Computed values

We ran r2SCAN on C15 GdMg2 and found that its Gd-5d N(EF) per eV per Gd atom is 1.39 and its Gd-4f N(EF) per eV per Gd atom is 0.031.

We ran r2SCAN on Sc2MgIr5B2 (P4/mbm, tetragonal) and found that its Sc-3d N(EF) per eV per Sc atom is 0.45, its Ir-5d N(EF) per eV per Ir atom is 0.24 and its B-2p N(EF) per eV per B atom is 0.13.

When tetragonal triuranium silicide is calculated with r2SCAN, the U-6d N(EF) per eV per U atom is 0.28, the U-5f N(EF) per eV per U atom is 1.68 and the Si-3p N(EF) per eV per Si atom is 0.12.

We ran r2SCAN on CoInTaSe3 (P2_1/m, monoclinic) and found that its Co-3d N(EF) per eV per Co atom is 0.36, its In-5s N(EF) per eV per In atom is 0.022, its In-5p N(EF) per eV per In atom is 0.058, its Ta-5d N(EF) per eV per Ta atom is 0.42 and its Se-4p N(EF) per eV per Se atom is 0.061.

When Sr2CaPd (Pnma, orthorhombic) is calculated with r2SCAN, the Sr-4d N(EF) per eV per Sr atom is 0.61, the Ca-3d N(EF) per eV per Ca atom is 0.41 and the Pd-4d N(EF) per eV per Pd atom is 0.074.

When Ti4V2Si3C3 (C2/c, monoclinic) is calculated with r2SCAN, the Ti-3d N(EF) per eV per Ti atom is 0.60, the V-3d N(EF) per eV per V atom is 0.93, the Si-3p N(EF) per eV per Si atom is 0.15 and the C-2p N(EF) per eV per C atom is 0.052.

When ScZrIn2 (Pmmm, orthorhombic) is calculated with r2SCAN, the Sc-3d N(EF) per eV per Sc atom is 0.70, the Zr-4d N(EF) per eV per Zr atom is 0.84, the In-5s N(EF) per eV per In atom is 0.023 and the In-5p N(EF) per eV per In atom is 0.17.

We ran r2SCAN on ScFeRh4Al2 (P4/mmm, tetragonal) and found that its Sc-3d N(EF) per eV per Sc atom is 0.078, its Fe-3d N(EF) per eV per Fe atom is 0.38, its Rh-4d N(EF) per eV per Rh atom is 0.19 and its Al-3p N(EF) per eV per Al atom is 0.092.

We ran r²SCAN+rVV10 on VSe2 (P63/mmc) and found that its V-3d N(EF) per eV per V atom is 0.55 and its Se-4p N(EF) per eV per Se atom is 0.051.

When La3Zn4Al4 (Immm, orthorhombic) is calculated with r2SCAN, the La-5d N(EF) per eV per La atom is 1.15, the La-4f N(EF) per eV per La atom is 0.077, the Zn-3d N(EF) per eV per Zn atom is 0.016 and the Al-3p N(EF) per eV per Al atom is 0.42.

We ran r²SCAN+rVV10 on CaC12 (P6/mmm, hexagonal) and found that its Ca-3d N(EF) per eV per Ca atom is 0.60 and its C-2p N(EF) per eV per C atom is 0.12.

We ran r2SCAN on Cu5Se2S2 (Cm, monoclinic) and found that its Cu-3d N(EF) per eV per Cu atom is 0.48, its Se-4p N(EF) per eV per Se atom is 0.92 and its S-3p N(EF) per eV per S atom is 0.72.

We ran r2SCAN on VCrFe6 (Pm-3) and found that its V-3d N(EF) per eV per V atom is 0.86, its Cr-3d N(EF) per eV per Cr atom is 0.94 and its Fe-3d N(EF) per eV per Fe atom is 0.30.

We ran r2SCAN on SrCu2SbAs (P4/nmm, tetragonal) and found that its Sr-4d N(EF) per eV per Sr atom is 0.16, its Cu-3d N(EF) per eV per Cu atom is 0.19, its Sb-5s N(EF) per eV per Sb atom is 0.013, its Sb-5p N(EF) per eV per Sb atom is 0.60, its As-4s N(EF) per eV per As atom is 0.042 and its As-4p N(EF) per eV per As atom is 0.48.

When Ca2Al7 (R-3m, rhombohedral) is calculated with r2SCAN, the Ca-3d N(EF) per eV per Ca atom is 0.36 and the Al-3p N(EF) per eV per Al atom is 0.29.

We ran r²SCAN+U+rVV10 on CsMn2GeI8 (C2/m, monoclinic) and found that its Mn-3d N(EF) per eV per Mn atom is 0.026, its Ge-4s N(EF) per eV per Ge atom is 0.24, its Ge-4p N(EF) per eV per Ge atom is 0.003 and its I-5p N(EF) per eV per I atom is 0.17.

We ran r2SCAN on Sr2Pt3GeSi4 (P-4m2, tetragonal) and found that its Sr-4d N(EF) per eV per Sr atom is 0.37, its Pt-5d N(EF) per eV per Pt atom is 0.20, its Ge-4s N(EF) per eV per Ge atom is 0.11, its Ge-4p N(EF) per eV per Ge atom is 0.20 and its Si-3p N(EF) per eV per Si atom is 0.38.

When Ba5PdAg2O (Cmc21) is calculated with r2SCAN, the Ba-5d N(EF) per eV per Ba atom is 0.55, the Pd-4d N(EF) per eV per Pd atom is 0.038, the Ag-4d N(EF) per eV per Ag atom is 0.013 and the O-2p N(EF) per eV per O atom is 0.048.

When SrMg5In2 (Immm, orthorhombic) is calculated with r2SCAN, the Sr-4d N(EF) per eV per Sr atom is 0.49, the In-5s N(EF) per eV per In atom is 0.031 and the In-5p N(EF) per eV per In atom is 0.61.

We ran r2SCAN on Nb3MoGa (Imma, orthorhombic) and found that its Nb-4d N(EF) per eV per Nb atom is 0.63, its Mo-4d N(EF) per eV per Mo atom is 0.48, its Ga-4s N(EF) per eV per Ga atom is 0.014 and its Ga-4p N(EF) per eV per Ga atom is 0.22.

When Nb3Fe (Pm-3n, cubic) is calculated with r2SCAN, the Nb-4d N(EF) per eV per Nb atom is 0.65 and the Fe-3d N(EF) per eV per Fe atom is 0.71.

We ran r2SCAN on Sc8InAl2 (Immm, orthorhombic) and found that its Sc-3d N(EF) per eV per Sc atom is 0.81, its In-5s N(EF) per eV per In atom is 0.010, its In-5p N(EF) per eV per In atom is 0.20 and its Al-3p N(EF) per eV per Al atom is 0.19.

When Rh2Zn2Ga (P4/mbm) is calculated with r2SCAN, the Rh-4d N(EF) per eV per Rh atom is 0.36, the Zn-3d N(EF) per eV per Zn atom is 0.006, the Ga-4s N(EF) per eV per Ga atom is 0.062 and the Ga-4p N(EF) per eV per Ga atom is 0.24.

We ran r²SCAN+rVV10 on Th6Sb3AsP2 (C2/m) and found that its Th-6d N(EF) per eV per Th atom is 0.45, its Th-5f N(EF) per eV per Th atom is 0.22, its Sb-5s N(EF) per eV per Sb atom is 0.002, its Sb-5p N(EF) per eV per Sb atom is 0.078, its As-4s N(EF) per eV per As atom is 0.003 and its As-4p N(EF) per eV per As atom is 0.047.